Simulation summary

According to DFT (r2SCAN), orthorhombic ordered Ta<sub>0.2</sub>Nb<sub>0.8</sub>Cd (Amm2) has a magnetization M of 0.00 μB/atom. According to r2SCAN+rVV10, the (10-12) facet of hexagonal ZnTe (P6<sub>4</sub>22) has an ionisation energy of 5.42 eV. As measured, ZnTe (F-43m) has an ionisation energy of 5.79 eV.